DFT results

At the DFT (r2SCAN) level, a (001) thin film of AuGa (about 9 Å thick, with Zn for the outermost Ga) (remark: doubtful) shows a density of states within about 0.2 eV of the Fermi level of 0.283 states/eV per atom.

At the DFT-PBE level, a (0001) film of Rh (about 11 Å thick, with Co for the outermost Rh) shows a density of states within about 0.2 eV of the Fermi level of 1.641 states/eV per atom, a spin polarisation near the Fermi level of -9.93 % and a largest spin moment on one atom of 1.942 μB.

According to rev-vdW-DF2, a sheet of CuAlPBr (space group R3m) (4 layers) has a density of states within about 0.2 eV of the Fermi level of 0.459 states/eV per atom.

According to DFT-PBEsol, a (100) thin film of Pd₂GaSb (about 7 Å thick (on the ordered crystal's own axes), with Pb for the outermost Sb) has a density of states within about 0.2 eV of the Fermi level of 0.454 states/eV per atom.

According to DFT-PBE, a (112̄0) thin film of dicalcium nitride (Ca₂N) (about 9 Å thick, with Ba for the outermost Ca) has a density of states within about 0.2 eV of the Fermi level of 0.351 states/eV per atom.

According to DFT-PBEsol, a (110) thin film of Li₂AgCd (about 9 Å thick, with Au for the outermost Ag) has a density of states within about 0.2 eV of the Fermi level of 0.491 states/eV per atom.

At the revPBE level, NaTl-type LiZn (space group Fd-3m) shows a density of states within about 0.2 eV of the Fermi level of 0.312 states/eV per atom and a mean Fermi velocity of 10.09 10⁵ m/s.

According to DFT-PBE, Ti₃CN₂ (space group P3̄m1, No. 164) has a density of states within about 0.2 eV of the Fermi level of 0.385 states/eV per atom, a shear modulus (Hill average) of 191.4 GPa, a Young's modulus (Hill average) of 463.9 GPa, an elastic constant C11 of 518.2 GPa, an elastic constant C12 of 137.6 GPa and an elastic constant C13 of 149.9 GPa.